Simulation summary

Within r²SCAN, HfTa6O12 (Imm2) (remark: the magnetic order is undecided) is found to have a net magnetization of 0.05 μ_B/atom. V$_4$P$_3$N (#194) was studied in r²SCAN, where its shear modulus G equals 134 GPa and its E-modulus equals 321 GPa. Within r²SCAN+rVV10, MgSb$_2$ (#96) is found to have a formation enthalpy of -0.17 eV atom⁻¹. Within r²SCAN+U, BiFeO$_3$ (#9) is found to have a shear modulus G of 44 GPa and an E-modulus of 111 GPa. Within strained cells' stresses (r²SCAN+rVV10), ordered In$_{0.5}$Al$_{0.5}$Sb (#160) (temperature: 600, bands: hse06, carriers: holes, doping: 19) is found to have a P-wave modulus (AMSET input) of 87 GPa. Within r²SCAN+rVV10, BiAuTe (#15) is found to have a theoretical density of 10.39 g/cm³, a signed distance to the hull of all other phases (positive above) of 30 meV/atom and a cohesive energy of the solid of 3.08 eV atom⁻¹. Within r²SCAN, alpha-CuGaO$_2$ is found to have a r2SCAN electronic dielectric constant of 5.47. LiBC (#160) was studied in vdW-DF3-opt2, where its V/N equals 8.1 Å³/atom.